Calculated properties

When an ordered alloy with Zn on 1 of 16 Si sites in Si in Fd-3m (neutral Si15Zn cell of symmetry F-43m, in tension along [111], other stresses relaxed) is calculated with HSE06 on r2SCAN geometries (remark: on a coarse k-mesh that may miss the band edges), the band gap (from the highest filled to the lowest empty level, so zero if the guest adds carriers, at r2SCAN's highest stress) is 0.00 eV.